[r2SCAN] Sn substituting for Al at the Σ3 (112)[1-10] symmetric tilt grain boundary in CsCl-type NiAl, 2.49 solute atoms per nm²: shortest Sn-Ni distance = 2.54 Å, shortest Sn-Al distance = 2.96 Å, Bader charge of the Sn solute = 0.14 e, expansion normal to the boundary, relative to the clean one = 0.10 Å
[r2SCAN] Sn substituting for Si at the (110) twin boundary in MnP-type NiSi, 1.47 solute atoms per nm²: shortest Sn-Ni distance = 2.45 Å, shortest Sn-Si distance = 2.76 Å, Bader charge of the Sn solute = 0.56 e, expansion normal to the boundary, relative to the clean one = 0.10 Å